amorphous InGaZnO4 with a low mass density of 5.53 g cm⁻³, In atom (bonded to 5 O; 3.67 Å from the defect) at interstitial H (charge -1; as H on metal; nearest metals In at 1.9 Å, In at 2.0 Å, In at 3.6 Å, In at 3.7 Å and In at 3.7 Å); LAK on r2SCAN geometries (remark: such values missed their lab check, which had only other elements; a learned potential made the glass; usually not the lowest form at this charge); ¹¹⁵In quadrupolar coupling constant C_Q -138 MHz
a-Al2O3 with a surface OH coverage of 7.2 per nm², reaction O-H* + MoO2Cl2 → O-MoO2Cl* + HCl at a full inhibitor layer of ethanol (bound by EtOH + OH* → C2H5O* + H2O; 5.4 per nm²), less one molecule per cell,, at a gas pressure of 10 Pa, in a 1.11 nm² simulation cell; transition-state theory on HSE06-D3(BJ)//r2SCAN+rVV10 (remark: not checked against measurements; one patch of a glass that a learned potential made; the slab has a lower form; with estimated vibrations); log10 of the site-normalized net reaction rate in s⁻¹ at 250 °C, with competing channels neglected 3.7; log10 of the site-normalized net reaction rate in s⁻¹ at 400 °C, with competing channels neglected 2.6; log10 of the site-normalized net reaction rate in s⁻¹ at 550 °C, with competing channels neglected 2.0
freestanding (101)-oriented Hf0.5Zr0.5O2 thin film 8 cation layers thick, cut from the ferroelectric orthorhombic Pca2_1 phase, polar axis c, Hf and Zr in alternate planes, at -1.5% biaxial strain, bare, faces named by its polarization as cut; one-shot HSE06 on r2SCAN+rVV10 orbitals and geometries (remark: not checked against measurements; the film left that phase as it relaxed, and what it became depends on the search; the k-mesh can miss a band edge); ionization energy I at the face with positive polarization charge 7.37 eV; ionisation potential at the negatively polarised face 7.18 eV; EA of the positively polarized surface 2.25 eV; E_vac − E_CBM at the negative polar face 2.06 eV; calculated band-gap energy (counting any surface states) 5.12 eV
reaction Mo(CH2CHCH2)Cp(CO)2* → Mo(cyclo[CCHCHCHCH])(CH2CHCH2)(CO)2* + H* on Mo(110) precovered with 1.7 (Cp) per nm², slab cell with a surface area of 1.75 nm²; harmonic transition-state theory on RPBE//rev-vdW-DF2 (remark: an adsorbed state may be short-lived; may be too fast, as any rise to the separated fragments isn't counted); log10(k_f/s⁻¹) at 200 °C -4.1; log10(k_f/s⁻¹) at 300 °C -1.2; log10(k_f/s⁻¹) at 400 °C 0.9
hexafluoroacetylacetone (enol) adsorbed on bare RuAl(110), molecular adsorbate, areal density 1.00 nm⁻²; vdW-DF2; min. d(C–Ru), adsorbate C to surface Ru 2.18 Å
β-Si3N4, N vacancy adjacent to an O-on-N substitution, most stable configuration of each charge state; HSE06 hybrid DFT (remark: not checked against measurements); Ω_rel at q = 0 -0.6 Å3; slope of the defect formation energy versus biaxial strain in the (001) plane (tensile positive) for charge state 0 -77 meV/%; strain derivative of the defect formation energy for uniaxial stress along [100] (tensile strain positive), charge state 0, minimum over defect orientations -179 meV/%; strain derivative of the defect formation energy for uniaxial stress along [100] (tensile strain positive), charge state 0, maximum over defect orientations 161 meV/%
GaN(0001), with three F for every four top Ga atoms, top Ga atom (originally bonded to 3 N and 3 F) carrying 3 CH3 (the surface has 3 F fewer), 1.40 nm² cell; r2SCAN+rVV10 (remark: a state may be metastable; the polar slab has an unscreened field); QTAIM charge of the Ga atom 1.46 e; total ligand charge from Bader analysis -0.96 e; outward movement of the Ga atom 3.03 Å; shortest surface bond of the Ga atom 1.94 Å; CN of Ga to the surface (remaining bonds, excluding ligands) 1
Lu-substituted wurtzite AlN (8.33% cation-site substitution), (0001) film, -2% biaxial strain, Al44Lu4N48 SQS cell, homogeneous polarization switching via the h-BN-like structure; r2SCAN+rVV10; anion switching displacement relative to the cations (mean) 1.242 Å; path-averaged Z* per anion -2.93 e